Computed values

formula	case	functional	remark	result
amorphous SiO2 with 4.1 × 10¹⁴ F atoms/cm²	etch step (*O)2SiF2 + FNO(g) → (*O)SiF3 + *ONO (FNO breaking the Si-O back bond; once the site has reacted with 1 HF), fourfold-coordinated Si, initially 1.56/1.57 Å from its F neighbors and 1.60/1.60 Å from its O neighbors, 1.60 Å bond dissociates, 1.45 nm² simulation cell	transition-state theory on HSE06-D3(BJ)//r2SCAN+rVV10 with a CCSD(T) cluster correction	r2SCAN+rVV10 missed its lab check on barriers; a lower path may exist; one patch of a glass that a learned potential made; one site of one small amorphous model; the surface is metastable, as it has a lower form	log10 reaction rate (s⁻¹ per free site, from gas, 1 Torr, 25 °C) -1.8; log10 reaction rate (s⁻¹ per free site, from gas, 1 Torr, 250 °C) -0.8; log10 reaction rate (s⁻¹ per free site, from gas, 1 Torr, 600 °C) 0.0; log10 of the rate constant in s⁻¹ for reaction from the adsorbed state at 25 °C 4.8; log10 of the rate constant in s⁻¹ for reaction from the adsorbed state at 250 °C 7.5; log10 of the rate constant in s⁻¹ for reaction from the adsorbed state at 600 °C 8.9
adatom-reconstructed clean Ge(111)-2×2	reaction GeH3Cl(g) → GeH3* + Cl* (dissociative adsorption; GeH3 goes to the Ge rest atom and Cl to the Ge adatom) at an adatom and the nearest rest atom (bare Ge and bare Ge), 1.66 nm² simulation cell	transition-state theory on RPBE//r2SCAN+rVV10	r2SCAN+rVV10 missed its lab check on barriers	base-10 logarithm of the per-site rate (s⁻¹, per free site) of barrier crossing from the gas at 1 Torr and 300 °C -2.9; base-10 logarithm of the per-site rate (s⁻¹, per free site) of barrier crossing from the gas at 1 Torr and 400 °C -2.2; base-10 logarithm of the per-site rate (s⁻¹, per free site) of barrier crossing from the gas at 1 Torr and 500 °C -1.7